{"compound": "perovskite potassium copper fluoride", "space_group": "I4/mcm", "method": "r²SCAN", "electron eff. mass (ab plane) [m_0]": 9.0, "effective electron mass in the c direction [m_0]": 1.4}
{"compound": "InGa3Se4", "space_group": "P63mc", "method": "r2SCAN+rVV10", "electron eff. mass (ab plane) [m_0]": 0.14, "effective electron mass in the c direction [m_0]": 0.15}
{"compound": "C16H26Cl2CoN2O2", "space_group": "P-1", "method": "r2SCAN+rVV10", "electron mass parallel to the a-axis [m_0]": 31}
{"compound": "fluornatrocoulsellite (AlMg3CaNa3F14)", "method": "r²SCAN", "electron eff. mass (ab plane) [m_0]": 0.56, "effective electron mass in the c direction [m_0]": 0.57}
{"compound": "monoclinic AgAsO2", "space_group": "C2", "method": "r²SCAN", "m_e* at 4° from the ab-plane normal [m_0]": 1.2, "electron effective mass at 4° from the a axis [m_0]": 1.5, "electron effective mass along the b axis [m_0]": 2.0}
{"compound": "orthorhombic Ni11Zn2O13", "space_group": "Immm", "method": "r2SCAN+U", "electron mass parallel to the a-axis [m_0]": 0.31, "electron effective mass along the b axis [m_0]": 0.32, "effective electron mass in the c direction [m_0]": 0.33}
{"compound": "rhombohedral HfMgBi2O6", "space_group": "R3", "method": "r²SCAN", "electron eff. mass (ab plane) [m_0]": 0.71, "effective electron mass in the c direction [m_0]": 0.56}
{"compound": "triclinic Ba3BO3Br3", "space_group": "P-1", "method": "r2SCAN+rVV10", "m_e* at 9° from the (010) plane normal [m_0]": 0.44, "electron m* at 3° relative to [10−1] [m_0]": 0.47, "electron m* at 20° relative to [1−11] [m_0]": 0.51}
{"compound": "12R-lead iodide", "space_group": "R-3m", "method": "r2SCAN+rVV10", "electron eff. mass (ab plane) [m_0]": 0.27, "effective electron mass in the c direction [m_0]": 2.1}
{"compound": "Tl4Y3UTe8", "space_group": "R-3m", "method": "r2SCAN+rVV10", "electron eff. mass (ab plane) [m_0]": 0.56}
{"compound": "tetragonal Al5AgTe8", "space_group": "P-42m", "method": "r2SCAN+rVV10", "electron eff. mass (ab plane) [m_0]": 0.49, "effective electron mass in the c direction [m_0]": 0.57}
{"compound": "tetragonal AlIn2P3", "space_group": "I-4m2", "method": "r²SCAN", "electron eff. mass (ab plane) [m_0]": 0.14, "effective electron mass in the c direction [m_0]": 0.24}
{"compound": "TbAgTe2", "space_group": "P-421m", "method": "r2SCAN+rVV10", "electron eff. mass (ab plane) [m_0]": 0.67, "effective electron mass in the c direction [m_0]": 0.32}
{"compound": "monoclinic CsGeH", "space_group": "P21/m", "method": "r2SCAN+rVV10", "electron effective mass along the b axis [m_0]": 0.096, "m_e* at 11° from the ab-plane normal [m_0]": 0.81, "electron effective mass at 11° from the a axis [m_0]": 1.3}
{"compound": "tetragonal Ba2AtBr3", "space_group": "P-4m2", "method": "r2SCAN+rVV10", "electron eff. mass (ab plane) [m_0]": 0.41, "effective electron mass in the c direction [m_0]": 0.44}
{"compound": "monoclinic TiCoKS3", "space_group": "P21/m", "method": "r²SCAN", "electron effective mass along the b axis [m_0]": 0.54, "electron m* at 14° relative to [101] [m_0]": 1.6, "electron m* at 8° relative to [10−1] [m_0]": 6.8}